Computed values

Q: What does sX-LDA give for a (11-20)-oriented surface of Pb2SrTe3 in P-3m1, no. 164 (11.5 Å slab)?
A: The computed band gap is 1.07 eV.

Q: What does r2SCAN+SOC give for a neutral Au vacancy (site 2 of 7) in SrPtAu11 in P-1 (26-atom cell, from the pure elements) (remark: doubtful: it includes the strain energy of another functional's geometry)?
A: The formation energy is 0.88 eV.